First-principles data

Within ωB97M-V/C-PCM//B3LYP-D4, the aqueous cleavage of the Si-O bond of Si(OH)2-O in the ring Si(OH)2O(Si(OH)2O)2 (a cluster model of strained SiO2) by F⁻ (3 further explicit waters, etchant at 1 mol/L, associative path) (remark: this method missed its lab check) is found to have an activation free energy at 25 °C (largest rise from the reactants or any earlier minimum) of 48.6 kJ mol⁻¹ and a log10 of the pseudo-first-order Eyring rate constant per bond in s⁻¹ at 25 °C and 1 mol/L etchant of 4.3. Within LAK ΔSCF on r2SCAN geometries, an In atom (neighbours O at 2.05, 2.13, 2.22 and 2.30 Å; H at 1.89 Å; nearest metal Ga at 2.95 Å; 1.89 Å from the defect) at an O vacancy holding one H (charge +1; as H on metal; the missing O was bonded to 2 In and 1 Zn; nearest metals In at 2.1 Å, In at 2.1 Å, Zn at 2.2 Å, In at 3.2 Å and Zn at 3.2 Å) in amorphous multicomponent oxide with In, Ga and Zn cations in a mole ratio of 5:1:3 (remark: not checked against measurements; a learned potential made the glass; without the cell's charged background, about 0.2 eV higher per unit of positive charge) is found to have a ΔBE(In 3d) relative to the In mean in the defect-free film of 0.82 eV. the gas-phase dissociation MnMe2 → MnMe + CH3 was studied in r2SCAN-D4//ωB97X-D3(BJ) (remark: not checked against measurements; a ground state's spin is unsure), where its bond dissociation energy (BDE) at 0 K equals 2.56 eV. An In atom (bonded to 4 O; to 5 O without the defect; 2.49 Å from the defect) at an O vacancy holding one H (charge +1; as H on metal; the missing O was bonded to 1 In, 1 Ga and 1 Zn; nearest metals Ga at 1.8 Å, Zn at 2.0 Å, In at 2.5 Å, Zn at 3.3 Å and In at 3.8 Å) in amorphous multicomponent oxide with In, Ga and Zn cations in a mole ratio of 5:1:6 was studied in HSE06 on r2SCAN geometries (remark: such values missed their lab check, which had only other elements; a learned potential made the glass; the sign means little, as η is near 1), where its C_Q (e²qQ/h) of ¹¹⁵In equals -269 MHz. the reaction CH2N* → HCN* + H* on Al-terminated Al3Ta(110) was studied in harmonic transition-state theory on RPBE//rev-vdW-DF2 (remark: a lower minimum than the products' lies just after the saddle), where its 300 °C reverse rate constant per site at unit coverages, log10(k/s⁻¹) equals 8.0. One NH3 molecule in porous organosilicate glass (SiCOH) with two methyl groups to three Si (modelled as Si27C18O45H54) (at one cell's bottleneck, centred 2.69 Å from the nearest atom of the undisturbed glass, closest contact H to O 2.36 Å) was studied in r2SCAN on r2SCAN+rVV10 geometries (remark: not checked against measurements; the glass is a bond-switching model; the top is approximate, as no saddle converged), where its permeation activation energy E_P (maximum along the most favorable pathway through the glass, measured from the free gas) equals -0.14 eV and its diffusion activation energy E_D (maximum along the most favourable pathway through the glass, measured from the most stable site) equals 0.11 eV. A surface Ru atom (bonded to 6 Al and 4 Ru, and to C of the adsorbate; 0.1 Å above the adsorbate-free surface's top heavy atom) beside intact adsorbed CO on clean RuAl(110) (coverage 1.00 per nm²) was studied in r2SCAN ΔSCF on r2SCAN+rVV10 geometries (remark: its lab check passed, but had no case like this), where its Ru 3d5/2 CLS relative to the substrate component equals 0.59 eV, its initial-state component of the Ru 3d5/2 binding energy shift with respect to the substrate line equals 0.47 eV and its screening component of the substrate-referenced ruthenium 3d5/2 binding-energy shift equals 0.12 eV. Within RPBE//rev-vdW-DF2, the reaction RuCp(CO)* → Ru(Cp)* + CO* on Ru(10-11) (remark: this method puts whole depositions too far uphill) is found to have a reaction energy for separately adsorbed reactants and products of -0.16 eV. Within harmonic transition-state theory on rev-vdW-DF2, CHCHCHCHCHC(ads) → CHCHCH(ads) + CHCHC(ads) on mixed-terminated (N/Ti) TiN(100) (remark: this method missed its lab check on barriers; the saddle has no imaginary mode on a rigid slab) is found to have a 200 °C forward rate constant, log10(k/s⁻¹) of -6.4, a 300 °C forward rate constant, log10(k/s⁻¹) of -3.1, a 400 °C forward rate constant, log10(k/s⁻¹) of -0.8 and a 300 °C reverse rate constant per site at unit coverages, log10(k/s⁻¹) of 7.6. H trapped at a vacancy of V in V2N (P-31m) (H next to 5 V and 2 N) was studied in r²SCAN, where its ħω_min of the three H normal modes (frozen host) equals 91 meV, its H LVM energy (middle of 3 modes, fixed host) equals 113 meV and its vibrational quantum hν of H in a rigid host (stiffest of three modes) equals 166 meV. Within ωB97M-V//ωB97X-D3(BJ), the gas-phase dissociation SiH2FBr → SiH2F + Br (remark: not checked against measurements) is found to have a bond dissociation energy (BDE) at 0 K of 4.12 eV. Si substituting for Ti at the asymmetric 82° grain boundary (-1 3 -2)/(-1 0 1) in C54 TiSi2 (lowest arrangement found, 9.93 antisite atoms per nm², with a the shortest axis and c the longest) was studied in PBEsol + Landauer transport (remark: the same calculation in r2SCAN missed its lab check on pure metals' clean boundaries; a lower structure may exist), where its specific resistance (resistance × area) equals 3.30 fΩ m², its mean reflection coefficient for electrons arriving from the (-1 3 -2) grain equals 67.4 %, its mean reflection coefficient for electrons arriving from the (-1 0 1) grain equals 68.2 % and its Landauer conductance per unit area equals 0.2051 ×10¹⁵ S/m².